β-KBiP2Se6 | r2SCAN+rVV10 and r2SCAN (remark: signs depend on the cell's orientation) | piezoelectric constant e14 0.02 C/m² | piezoelectric constant e16 -0.35 C/m² | piezoelectric constant e21 -0.82 C/m² | piezoelectric constant e22 -1.66 C/m² | piezoelectric constant e23 -0.24 C/m² | piezoelectric constant e25 0.00 C/m²
hafnium tin fluoride Hf2SnF11 (Ibam) | r²SCAN (remark: has imaginary modes; without LO-TO splitting) | highest Γ-point phonon frequency 672 cm⁻¹
SrSO4 (P21/c) | r²SCAN | single-axis rms displacement u_rms (Sr, 298 K) 0.090 Å | single-axis rms displacement u_rms (S, 298 K) 0.081 Å | single-axis rms displacement u_rms (O, 298 K) 0.112 Å
zircon-type ZrSiO4, holes | HSE06 + SOC | peak relaxation-time-normalized power factor at 300 K 11 ×10¹⁰ W/(m K² s) | peak relaxation-time-normalized power factor at 600 K 40 ×10¹⁰ W/(m K² s) | peak relaxation-time-normalized power factor at 900 K 63 ×10¹⁰ W/(m K² s)